Calculated properties

r²SCAN predicts that Cd₁₁Sr₃ in Immm, no. 71 has a ρ(300 K) for 8 nm × 8 nm wire (r2SCAN, SOC-corrected where applicable) of 40.7 μΩ-cm, a Drude transport lifetime τ_tr at T = 300 K of 8.9 fs, an electrical resistivity due to phonon scattering at 77 K in the Ziman approximation, using r2SCAN with any correction for spin-orbit interaction of 7.48 μΩ-cm, a plasma energy ħω_p (r2SCAN) of 4.06 eV, a temperature coefficient of the phonon-limited resistivity at 300 K (r2SCAN, with any spin-orbit correction) of 0.340 % per K and a ρ_max/ρ_min over directions (r2SCAN, SOC-corrected where applicable) of 1.61. r2SCAN+rVV10 predicts that the (401) O₂Se surface in P4₂/mbc, no. 135 (remark: perhaps lowered by a distortion) has an E_surf of 0.47 J/m^2. r²SCAN predicts that the (310) xenotime-type LuO₄P surface has an E_surf of 1.00 J/m^2. Ziman's formula (on r2SCAN's electron-phonon coupling, with PBEsol's spin-orbit correction) predicts that Pt₇Sb in Fm3̄m, no. 225 has a temperature coefficient of the phonon-limited resistivity at 300 K (r2SCAN, with any spin-orbit correction) of 0.342 % per K. r2SCAN+rVV10 gives MgAl2SnAs4 in I-42m a bulk modulus K of 66 GPa. r2SCAN+rVV10 predicts that In₅Te₆ in R3̄m, no. 166 has a total magnetic moment per atom of 0.00 Bohr magnetons per atom. r²SCAN predicts that the (10-11) surface of Fe3Pt in P63/mmc has an E_surf of 2.07 J/m^2. r²SCAN predicts that the (110) Mg₃OSn surface in Pm3̄m, no. 221 has a work function of 2.74 eV.